ωB97X-D3(BJ) gives an intermediate complex in the ligand exchange CoCl2 + Al(CH3)3 → Co(CH3)Cl + Al(CH3)2Cl in the gas phase (quartet, with both the old and the new bonds) an entropy at 298 K and 1 bar relative to the separated reactants of -166.3 J/(mol K), a Co-Al distance (additional bond between the two reactants) of 2.43 Å, a Co-Al Mayer bond order (additional bond between the two reactants) of 0.23, a Co-C distance (additional bond between the two reactants) of 2.29 Å, a Co-C Mayer bond order (additional bond between the two reactants) of 0.39 and a total Hirshfeld charge on the first reactant's atoms of -0.11 e. r2SCAN on HSE06 geometries predicts that an interstitial Ag atom in low quartz (SiO2) (charge +2, spin 1/2, about C2 symmetry, nucleus: Si with 4 O at 1.59 to 1.66 Å, 3.36 Å from the atom with the most spin, mean of 2 alike) has a net spin on the atom (in its Voronoi cell) of -0.001 electrons. harmonic transition-state theory on rev-vdW-DF2 predicts that the reaction CCH2CHC* + O* → CCHCHC* + OH* on Ir(111) (remark: this method missed its lab check on barriers) has a log10 of the forward rate constant in s⁻¹ (200 °C, per site at unit coverages) of -1.0, a log10 of the forward rate constant in s⁻¹ (300 °C, per site at unit coverages) of 1.5, a log10 of the forward rate constant in s⁻¹ (400 °C, per site at unit coverages) of 3.3 and a log10 of the backward rate constant in s⁻¹ (300 °C, per site at unit coverages) of 2.2. HSE06 on r2SCAN geometries gives an O atom (bonded to 2 In, 1 Ga and 1 Zn; 3.90 Å from the defect) at an O vacancy (charge +2; the missing O was bonded to 2 Ga and 1 Zn; nearest metals Ga at 1.8 Å, Zn at 2.0 Å, Ga at 2.1 Å, Ga at 3.3 Å and Ga at 3.7 Å) in InGaZnO4 (amorphous, low density, 5.53 g/cm³) (remark: such values missed their lab check; a learned potential made the glass) a quadrupole coupling C_Q of ¹⁷O of 2.14 MHz. rev-vdW-DF2 gives the elementary step RuO2* → RuO* + O* on CO-covered Ru(0001) with 3.9 preadsorbed CO per nm² (slab cell with a surface area of 1.02 nm²) (remark: this method missed its lab check on clean surfaces' barriers; any barrier to entering the layer is left out) an energy of the transition state relative to the gas-phase reactant of -4.31 eV. r2SCAN-D4//ωB97X-D3(BJ) predicts that gaseous LaF2 (name: lanthanum difluoride) has a vertical ionization energy of 5.80 eV and an adiabatic ionization energy of 5.64 eV. ωB97M-V//ωB97X-D3(BJ) gives the electron-impact fragmentation of NClBr gas into the cation NBr⁺ and the atomic anion Cl⁻ (remark: not checked against measurements) a thermochemical threshold energy at 0 K of 8.97 eV. r2SCAN meta-GGA predicts that a freestanding [110]-oriented nanowire, 0.49 nm in diameter, of RhAl in Pm-3m (modeled as a periodic Al3Rh3 cell of 6 atoms) has a mean change in bond length on relaxing from the ideal cut of -4.7 % and a largest distance between nuclei across the wire of 4.0 Å.